DFT results

| Crystal | Symmetry | Theory | Remark | Energy of mixing from HfTiS4 and ZrTiS4 in the Pc structure [meV/atom] |
|---|---|---|---|---|
| HfZrTi2S8 | P1 | DFT (PBEsol) | doubtful: it includes the strain energy of another functional's geometry | 0.216 |